Simulation summary

With HSE06 on r2SCAN geometries, we obtain for an O atom (bonded to 2 In and 2 Zn; 2.86 Å from the defect) at an O vacancy (charge 0; the missing O was bonded to 1 In and 2 Ga; nearest metals Ga at 1.5 Å, Ga at 1.6 Å, In at 2.3 Å, Zn at 2.9 Å and Zn at 2.9 Å) in amorphous In-Ga-Zn oxide (In:Ga:Zn = 1:2:1) (remark: such values missed their lab check; a learned potential made the glass; the sign means little, as η is near 1) an oxygen-17 quadrupolar coupling C_Q of -2.16 MHz.

With r2SCAN+rVV10, we obtain for Au(111) with adsorbed PH3 and no other surface species or termination layer (non-dissociative adsorption, θ = 0.86 nm⁻²) (remark: the real surface's reconstruction is left out) a q_ads (Bader, net) of 0.35 e and an adsorption-induced work function change of -0.83 eV.

Calculations on a bilayer of MoSiGeN4 (N-Si-N-Mo-N-Ge-N from the bottom) on MoSi2N4 sliding from AbBcBbA BcCaCcB to AbBcBbA CaAbAaC stacking (site letters run upward, cations lowercase and anions uppercase, layers constrained to equal in-plane lattice constants) with LDA (remark: not checked against measurements; the LDA lacks long-range dispersion) yield an interlayer binding energy (in AbBcBbA BcCaCcB stacking) of 9.30 meV/Å².

With CCSD(T)//ωB97X-D3(BJ), we obtain for gaseous GaMe3(NCMe) (name: (acetonitrile)trimethylgallium) (remark: not checked against measurements) an ionisation energy (vertical) of 8.69 eV, a first adiabatic ionization energy of 7.63 eV, an adiabatic electron affinity (AEA) of 0.18 eV and a first VDE of the corresponding monoanion of 1.55 eV.

Calculations on C on As's site next to interstitial H in cubic BAs [F-43m] (charge -1, C3v symmetry, local vibrational mode: the 4th highest of 7 found about its light atoms, mostly of atoms other than the defect's H and C, 2-fold degenerate, in a phonon gap) with r2SCAN (remark: its lab check passed, but had no case like this; further local modes may be missing) yield a harmonic wavenumber ν̃ of 597 1/cm.

Calculations on F on O's site next to F on O's site in rutile TiO2 [P42/mnm] (charge 0, spin 1, about C2 symmetry, nucleus: Ti with 6 O at 2.00 to 2.03 Å, with the most spin, mean of 2 alike) with DD-PBE0 on HSE06 geometries yield a ∫(ρ↑ − ρ↓) dV over the atom's Voronoi cell of 0.584 electrons.

Calculations on one impact of a neutral 25 eV Ar atom on Si(100)-(2×1), with one H on each dimer atom, after adding 5.1 HCl per nm² (polar angle 0°, aim 0.1 Å from highest Si, trajectory clearing Cl at 1.1 Å above the top by 1.65 Å and Si at the top by 0.10 Å, T_slab = 0 K, depth origin at the host's highest atom, positive downward) with r2SCAN molecular dynamics (remark: one trajectory, not a mean) yield a kinetic energy carried by the projectile 1.2 fs into the trajectory of 25.01 eV, a kinetic energy carried by the projectile 7.1 fs into the trajectory of 24.90 eV, a kinetic energy carried by the projectile 13 fs into the trajectory of 23.99 eV, a kinetic energy carried by the projectile 19 fs into the trajectory of 20.34 eV, a kinetic energy carried by the projectile 26.9 fs into the trajectory of 11.18 eV and a kinetic energy carried by the projectile 31.5 fs into the trajectory of 4.76 eV.

Calculations on an osmium substitutional on titanium in antiferrodistortive SrTiO3 (charge 0, spin 1, about C1 symmetry, nucleus: O with 1 Os at 1.94 Å, 1 Ti at 2.00 Å and 3 Sr at 2.68 to 2.78 Å, 1.94 Å from the atom with the most spin) with DD-PBE0 on HSE06 geometries (remark: some of the distortion may be the host's own) yield a ¹⁷O A_iso of -2.80 MHz, a ¹⁷O anisotropic HFCC A_aniso (A∥ = A_iso + 2A_aniso) of 6.17 MHz, a ¹⁷O quadrupolar coupling constant C_Q of -3.21 MHz and a ∫(ρ↑ − ρ↓) dV over the atom's Voronoi cell of 0.162 electrons.

Calculations on the aqueous cleavage of the Si-O bond of Si(OH)3-OC(O)CH3 (a cluster model of deposited SiO2) by water (helped by H3PO4) (3 further explicit waters, etchant at 1 mol/L, associative path) with PBE0-D3(BJ)/SMD//B3LYP-D4 (remark: this method missed its lab check; the change with temperature is unreliable) yield a log10(k_Eyring/s⁻¹) per bond at 80 °C with 1 mol/L etchant of 5.2 and a log10(k_Eyring/s⁻¹) per bond at 160 °C with 1 mol/L etchant of 4.4.

Calculations on the silicon interstitial in ZB GaAs (in the lowest-lying minimum on its diffusion path) with PBEsol (remark: a rival form or path lies close; the same calculation in r2SCAN missed its lab check) yield a relaxation volume ΔV_rel of the 0 charge state of 24.8 Å³.

With r2SCAN, we obtain for an O atom (bonded to 1 In, 1 Ga and 1 Zn; 2.79 Å from the defect) at an O vacancy with one H 3.9 Å away (charge -1; as H on metal; the missing O was bonded to 2 Ga and 1 Zn; the metals nearest to the vacant site are Zn at 1.2 Å, Ga at 1.8 Å, Ga at 2.2 Å, Zn at 3.1 Å and Zn at 3.6 Å) in amorphous In-Ga-Zn oxide (In:Ga:Zn = 1:3:2) (remark: such values missed their lab check; a learned potential made the glass; metals trap two of the electrons, and in HSE06 such forms are almost never as stable as charge +1; includes a lasting rearrangement of the glass) an oxygen-17 quadrupolar coupling C_Q of 4.46 MHz and an electric-field-gradient (EFG) asymmetry η of 0.37.

Calculations on a Ga atom (bonded to 5 O; 3.77 Å from the defect) at an O vacancy holding one H (charge +1; as H on metal; the missing O was bonded to 1 In and 2 Ga; nearest metals Ga at 1.8 Å, In at 2.2 Å, Ga at 2.5 Å, Ga at 3.4 Å and Ga at 3.8 Å) in amorphous phase of In-Ga-Zn-O with 2:3:1 cation stoichiometry with r2SCAN (remark: not checked against measurements; a learned potential made the glass; without the cell's charged background, about 0.2 eV higher per unit of positive charge; with the core hole its sign may differ) yield an initial-state ΔBE(Ga 1s) vs. the Ga mean in the defect-free film of -0.37 eV and a defect-induced initial-state shift in the Ga 1s binding energy of the same atom of 0.03 eV.

With r2SCAN, we obtain for near-interface O vacancy in HfSiO4/Si(001) (2.7 Å into the amorphous HfSiO4 from interface 1, the upper (001) face of Si against HfSiO4, total charge +1, reaction: H in the O vacancy → the vacancy + H on a nearby anion) (remark: one path at one site in one model; the products have a lower arrangement; only H's modes are counted; not checked against measurements) a zero-point energy contribution to the forward reaction barrier for hydrogen (¹H) of 0.039 eV, a ZPE correction to the forward barrier (D) of 0.028 eV, a zero-point energy correction to the reverse barrier for hydrogen of -0.038 eV, a ZPE correction to the reverse activation energy (D) of -0.027 eV, a ZPE correction to the reaction energy (H) of 0.078 eV and a ZPE(final state) − ZPE(initial state), D isotope of 0.055 eV.

With PBE0-D3(BJ)/SMD//B3LYP-D4, we obtain for the aqueous oxidation of the Si-Si bond of SiH2-Si on an edge of a ten-atom cage cut from silicon and capped with H, as on a (100) face (a cluster model of silicon) by peracetic acid with HF (3 further explicit waters, etchant at 1 mol/L, its parts already together, an alternative to the lowest path found, one-step oxidation) (remark: this method missed its lab check) a Gibbs energy of activation at 25 °C taken as the largest increase from the reactants or any preceding minimum of 107.2 kJ mol⁻¹.

Calculations on the reaction B-N + CH3OH → B-OCH3 + H-N of one molecule with one B-N bond in amorphous SiBCN with 8% H (modelled as Si28B24N54C8H10) (at one 1.51 Å bond picked as typical, with the attacked B bonded to 2 N and 1 C, and the leaving N to 1 B and 2 Si at angles of 124° and 140° to the bond, in the product) with r2SCAN+rVV10 (remark: the glass is a bond-switching model; the attacked bond doesn't fully break) yield a Bader atomic charge Q of the attacked boron centre of 2.23 e, a Bader charge on the leaving N atom of -1.87 e, a Bader charge on the O atom of the molecule of -1.34 e and a Bader charge on the transferred H atom of 0.40 e.

With RPBE on r2SCAN geometries, we obtain for a calcium substitutional on aluminum in PtAl2 [Fm-3m] (chemical-potential range limited by precipitation of the pure elements or by vacancies forming spontaneously, without other compounds as competing phases) (remark: not checked against measurements) a solution energy of Ca under Pt-rich conditions, relative to bulk Ca of -0.18 eV and a solution energy of Ca under Al-rich conditions, relative to bulk Ca of 1.14 eV.